Computed values

We ran r²SCAN on VRu2Zn (P4/mmm) (at 4 GPa) and found that its wavenumber of the lowest-lying optical phonon at the Brillouin zone centre (negative if imaginary) is 99.74 cm^-1.
When Hf₂Nb₂In (I4/mmm, #139) is calculated with HISS, the theoretical bandgap is 0.00 eV.
We ran GGA-PBEsol on LaHfSbO6 (P312) and found that its conduction-band effective mass is 0.53 m_e.
We ran GGA-PBEsol on Ca2RhPt3 (R-3m) and found that its N(E) within ~0.2 eV of EF is 0.409 states/eV per atom, its GH is 72.79 GPa, its VRH-averaged elastic modulus E is 188.2 GPa, its second-order elastic constant C11 is 261.9 GPa, its second-order elastic constant C12 is 102.7 GPa and its second-order elastic constant C13 is 92.96 GPa.
When Y₂Co₂RhSi (C2/m, #12) is calculated with PET-OMat-S (machine-learned potential), the K0 is 131 GPa.
When Be4CdTe5 (I-4m2) is calculated with GGA-PBEsol, the K0 is 56 GPa.
We ran r²SCAN on In₄SnO₈ (C2/m, #12) (uniaxial strain ∥ [001]: -1.6%) and found that its longest Sn–X distance (X = first-shell neighbor) is 2.129 Å and its ⟨ε⊥⟩ is 0.866 %.
When HfPt₅Al (P4/mmm, #123) is calculated with HSE12s, the theoretical bandgap is 0.00 eV.